β-Si3N4, germanium–vacancy defect pair (Ge_Si–v_N), charge -2, spin 1/2, on the N site with 3 Si at a mean 1.74 Å, about Cs symmetry, nucleus: N with 3 Si at 1.71 to 1.75 Å, 4.63 Å from the atom with the most spin, mean of 2 alike
functional: hybrid DFT (HSE06)
net p spin on the atom (in its PAW sphere): 0.002 electrons

monoclinic InGaZnO4 (P2/m, no. 10), magnesium–zinc defect pair (Mg_Zn–Zn_Ga), Ga and Zn ordered in rows, charge 0, spin 1/2, about C1 symmetry, nucleus: O with 3 Zn at 1.98 to 1.99 Å and 1 Ga at 2.00 Å, 2.63 Å from the atom with the most spin
functional: hybrid DFT (HSE06)
net p spin on the atom (in its PAW sphere): 0.068 electrons

ZnO, arsenic on the oxygen site, charge 0, spin 1/2, about Cs symmetry, nucleus: O with 4 Zn at 1.96 to 1.98 Å, 3.3 Å from the atom with the most spin, mean of 2 alike
functional: hybrid DFT (HSE06)
net p spin on the atom (in its PAW sphere): 0.021 electrons

alpha-quartz SiO2 (P3221), As on Si's site next to N on O's site, charge -1, spin 1/2, about C1 symmetry, nucleus: N with 1 Si at 1.64 Å and 1 As at 1.70 Å, part of the defect, 1.7 Å from the atom with the most spin
functional: hybrid DFT (HSE06)
remark: this charge is never the stable one
net p spin on the atom (in its PAW sphere): 0.071 electrons

α-quartz GeO2 (P3121), N on O's site, charge +1, spin 1, about C1 symmetry, nucleus: O with 2 Ge at 1.72 to 1.76 Å, 2.85 Å from the atom with the most spin
functional: hybrid DFT (HSE06)
remark: a lower, rearranged state exists
net p spin on the atom (in its PAW sphere): 0.015 electrons

bixbyite In2O3 (Ia-3), interstitial F next to interstitial H, charge +1, spin 1/2, about C1 symmetry, nucleus: O with 4 In at 2.09 to 2.40 Å, 2.45 Å from the atom with the most spin
functional: hybrid DFT (HSE06)
remark: the defect's images may have set the spin's place
net p spin on the atom (in its PAW sphere): 0.364 electrons

rutile (TiO2), gallium on the titanium site, charge 0, spin 1/2, about C1 symmetry, nucleus: O with 3 Ti at 1.93 to 2.02 Å, 2.75 Å from the atom with the most spin, mean of 2 alike
functional: hybrid DFT (HSE06)
net p spin on the atom (in its PAW sphere): 0.024 electrons

monoclinic HfO2 (P21/c), La on Hf's site, charge 0, spin 1/2, about C1 symmetry, nucleus: O with 1 O at 2.10 Å and 4 Hf at 2.19 to 2.46 Å, 2.1 Å from the atom with the most spin
functional: hybrid DFT (HSE06)
net p spin on the atom (in its PAW sphere): 0.387 electrons

α-Al2O3, antimony on the aluminum site, charge -3, spin 1/2, about C1 symmetry, nucleus: O with 3 Al at 1.80 to 1.86 Å and 1 Sb at 2.12 Å, 2.12 Å from the atom with the most spin
functional: hybrid DFT (HSE06)
remark: this charge is never the stable one
net p spin on the atom (in its PAW sphere): 0.045 electrons

monoclinic ZrO2, carbon on the oxygen site, charge +1, spin 1/2, on the O site with 3 Zr at a mean 2.09 Å, about C1 symmetry, nucleus: O with 3 Zr at 2.05 to 2.13 Å, 2.72 Å from the atom with the most spin
functional: hybrid DFT (HSE06)
remark: this charge is never the stable one
net p spin on the atom (in its PAW sphere): 0.030 electrons

GaN, manganese on the gallium site, charge 0, spin 2, about C3v symmetry, nucleus: N with 4 Ga at 1.94 to 1.95 Å, 4.92 Å from the atom with the most spin, mean of 6 alike
functional: hybrid DFT (HSE06)
net p spin on the atom (in its PAW sphere): 0.003 electrons

sinoite (Si2N2O), phosphorus–hydrogen defect pair (P_Si–H_i), charge +1, spin 1/2, about C1 symmetry, nucleus: N with 3 Si at 1.72 to 1.73 Å, 2.52 Å from the atom with the most spin
functional: hybrid DFT (HSE06)
remark: this charge is never the stable one
net p spin on the atom (in its PAW sphere): 0.023 electrons